DFT results

(111) surface of silicon with one H atop every top-layer Si atom, etch step (*Si)GeCl3 + H(g) → *Si• + GeHCl3(g) (H• breaking the last Ge-Si back bond, from the Ge side), 1.15 nm² cell | r2SCAN+rVV10 (remark: this method missed its lab check on barriers; its electronic state is in doubt; semilocal DFT tends to lower or remove radicals' barriers; the saddle covers only a later part of the step; the saddle covers only part of the step) | reverse barrier (from the adsorbed products): 0.65 eV
α-cristobalite SiO2(101) with 4.9 single silanols per nm², reaction O-SiMe3* + Hf(NEtMe)4 → O-Hf(NEtMe)3* + SiMe3(NEtMe) (inhibitor's displacement; following O-H* + SiMe3(NMe2) → O-SiMe3* + HNMe2; the grafted Si is bonded to one O of the surface), 1.63 nm² cell | RPBE//r2SCAN+rVV10 (remark: not checked against measurements; a higher saddle may lie on the way; other bonds change too) | reverse barrier (from the adsorbed products): 2.48 eV